- La2ScRhZn2 (space group No. 139): PBEsol density of states within about 0.4 eV of the Fermi energy 0.874 states/eV per atom, maximum zone-centre phonon frequency ω_max of the modelled cell 184.4 1/cm
- Zn2SnSiO6 (space group R3), +2.4% biaxial strain in the (11-20) plane: HSE06 calculated direct gap E_g,dir 3.640 eV
- Hf6C (space group P-31m): BEEF-vdW density of states within about 0.4 eV of the Fermi energy 0.815 states/eV per atom
- La2RhCuC (space group P4/mmm): HSE06 single-crystal elastic constant C33 318.2 GPa, single-crystal elastic constant C44 22.29 GPa, Poisson's ratio (Voigt–Reuss–Hill average) 0.307, longitudinal sound velocity v_l (polycrystalline) 4.637 km/s, speed of sound (shear waves, polycrystal) 2.445 km/s, Debye temperature from elastic wave velocities 291.8 K
- HfNbTa2Ge2 (space group Cmcm), at 2.5 GPa: PBEsol (remark: without LO-TO splitting) ω_max(Γ) 277 1/cm
- Ni3Sn (space group I4/mmm), -3% biaxial strain in the (110) plane: PET-MAD-S 1.6 (machine-learned potential) energy difference ΔE with respect to the unstrained lattice 19.36 meV/atom, direction-averaged in-plane stress σ_ip (positive for tension) -8.098 GPa
- ScAgGa (space group No. 44): PBEsol formation enthalpy -0.50 eV/atom
- In4AlN2Sb3 (space group No. 160): SevenNet-l3i5 (machine-learned potential) K_0 48 GPa